Calculations on a (010)-oriented C12H8Cl2FeN4 surface in P21/c (top layer Cl, then Fe, from the bulk band edges) with HSE06 hybrid DFT yield an electron affinity of 4.69 eV. With HSE06 hybrid DFT, we obtain for the (011) surface of BiF3 in Pnma (ending in F over Bi, from the bulk band edges) an electron affinity of 2.03 eV. Calculations on a (110)-oriented antimony triselenide surface in Fdd2 (top layer SbSe, then Se, from the bulk band edges) with HSE06 hybrid DFT yield an electron affinity of 4.13 eV. As measured, Sb2Se3 (Pnma) has an electron affinity of 4.15 eV. Calculations on a (10-11)-oriented Sr3CaMnO6 surface in R-3c (top layer Sr, then O, from the bulk band edges) with HSE06 hybrid DFT yield an electron affinity of 1.24 eV. Calculations on a (110)-oriented spinel CoRh2S4 surface (top layer S, then Rh, from the bulk band edges) with HSE06 hybrid DFT yield an electron affinity of 4.61 eV. With HSE06 hybrid DFT, we obtain for a (0001)-oriented BaAg6F12 surface in R-3m (top layer BaAg6F12, then BaAg6F12, from the bulk band edges) an electron affinity of 5.65 eV. With HSE06 hybrid DFT, we obtain for the (001) surface of YCrWO6 in Pna21 (ending in half a plane of YO2 over O, from the bulk band edges) an electron affinity of 3.06 eV. With r2SCAN meta-GGA, we obtain for the (001) surface of Ba2Sc2(B2O5)(BO3)2 in C2/c (ending in half a plane of Sc2O2 over O, from the bulk band edges) an electron affinity of 1.40 eV. With r2SCAN meta-GGA, we obtain for the (102) surface of Cd3BeS4 in I-42m (ending in S over Cd3BeS2, from the bulk band edges) an electron affinity of 4.22 eV. Calculations on a (110)-oriented Zn2OSe surface in I-42d (top layer Zn, then OSe, from the bulk band edges) with r2SCAN meta-GGA yield an electron affinity of 4.76 eV. Calculations on a (100)-oriented CaCr(PO4)2 surface in C2/m (top layer O, then O, from the bulk band edges) with HSE06 hybrid DFT yield an electron affinity of 6.96 eV. Calculations on a (112)-oriented TlPrMo2O8 surface in P4/nnc (top layer O, then O and O, from the bulk band edges) with HSE06 hybrid DFT (remark: 4f levels left out) yield an electron affinity of 3.03 eV.